First-principles data

| Crystal | System | Method | Remark | ¹¹⁵In C_Q [MHz] |
|---|---|---|---|---|
| amorphous In-Zn oxide (In:Zn = 5:1) | In atom (bonded to 5 O at 2.03 to 2.36 Å), defect-free, quenched sample 5 | LAK on r2SCAN geometries | such values missed their lab check, which had only other elements; a learned potential made the glass | -220 |